First-principles data

[r2SCAN] MgO, B–Ti complex (B_Mg–Ti_Mg), charge +3, Cs symmetry, local vibrational mode: the highest of 4 (remark: its lab check passed, but had no case like this): harmonic vibrational frequency = 1160 cm-1, harmonic local-mode frequency with boron-10 substituted for the defect's boron-11 atom = 1202 cm-1